| formula | symmetry | case | functional | result | observed |
|---|---|---|---|---|---|
| Ti2Ni2Cd | P4/mbm, no. 127 | - | G0W0 from r²SCAN | lifetime of electrons at 2 eV by G0W0 4.0 fs; inelastic mean free path of electrons at 2 eV by G0W0 0.6 nm; inelastic mean free path of electrons at 5 eV by G0W0 0.6 nm; lifetime of holes at 2 eV by G0W0 7.2 fs; inelastic mean free path of holes at 2 eV by G0W0 0.8 nm | - |
| Ba8AgP5 | P2221, no. 17 | - | r²SCAN+rVV10, from the elastic constants | longitudinal sound speed of a polycrystal 3.51 km/s; shear sound speed of a polycrystal 1.99 km/s; Debye temperature from the elastic constants 203 K | - |
| LiBeSb (0001) | R3m, no. 160 | - | r²SCAN+rVV10 | surface energy 0.7 J/m2 | - |
| Sc7ZrO4 | P1, no. 1 | - | phonons alone in r²SCAN, at 300 K | mean free path of electrons at 300 K 3.7 nm | - |
| Li2MgCd4SiTe8 | I-4m2, no. 119 | - | r²SCAN+rVV10 | volume 32 Å³/atom | - |
| NaAlSi3As2 | R3m, no. 160 | - | r²SCAN | computed band gap 0.4 eV | - |
| Cu3Ti-type Cu3Sn | - | - | r²SCAN+rVV10 | density 9.29 g/cm³; energy above competing phases 18 meV/atom; cohesive energy 3.95 eV/atom; states at Fermi level 0.26 per eV per atom | density 8.9 g/cm³ (orthorhombic Cu3Ti type) |
| NaSnCl3 | R3c, no. 161 | - | r²SCAN+rVV10 | hydrostatic piezoelectric coefficient 59.4 pC/N; least principal strain coefficient in a field along the polar axis 15.0 pC/N; largest coupling of a shear thickness vibration 38.3 % | - |
| Cu2BN | P-3m1, no. 164 | - | r²SCAN | spin polarisation of the current, negative for the minority spin 0.00 %; lowest plasma frequency of any direction 0.03 eV; highest plasma frequency of any direction 6.61 eV; resistivity times mean free path 15.5 10⁻¹⁶ Ω m²; resistivity times mean free path, along the best axis 10.3 10⁻¹⁶ Ω m²; root-mean-square Fermi velocity 8.94 10⁵ m/s | - |
| BeCrO4 | I-4, no. 82 | - | r²SCAN+U | static permittivity 6 | - |
| NaMoO2 (02-1) | P-1, no. 2 | - | r²SCAN | surface energy 1.4 J/m2 | - |
| Ca4ZrN3 | R-3m | - | the RPA on the rivals' mixture (on r²SCAN's orbitals) | energy above the rivals' mixture by the RPA 94 meV per atom | - |
| Li4IrH5 | I4/m, no. 87 | - | r²SCAN | density 4.62 g/cm³; energy above competing phases 53 meV/atom; cohesive energy 2.94 eV/atom; states at Fermi level 0.13 per eV per atom | - |
| KNa2PO4 | Pmn21 | - | r²SCAN, of the electrons alone, at long wavelengths | birefringence 0.001; refractive index 1.502 | - |
| BeGa2S4 | I-4 | carriers: holes | HSE06 with spin-orbit coupling where it matters, at 300 K | density-of-states mass of the holes in HSE06 1.29 mₑ | - |
| GaSiS | R-3m | - | TASK | computed excess of the least direct gap over the band gap in TASK 0.01 eV | - |